DFT results

| Formula | Symmetry | Method | Formation enthalpy [eV/atom] |
|---|---|---|---|
| Zr3N2 | R-3m | DFT-r2SCAN | -1.59 |
| ordered Cs2K0.5Na0.5Sb | P-6m2 | r2SCAN+rVV10 | -0.56 |
| Mn2O3F | C2 | r2SCAN+U | -2.07 |
| CuGeO3 | P-1 | DFT-r2SCAN | -1.34 |
| PdRu5Zr6 | Immm | DFT-r2SCAN | -0.67 |
| Zn4AgPd3La2 | P-4m2 | DFT-r2SCAN | -0.57 |
| IrRhNbTi | I-4m2 | DFT-r2SCAN | -0.66 |
| HgCs3H5 | I4/mcm | DFT-r2SCAN | -0.23 |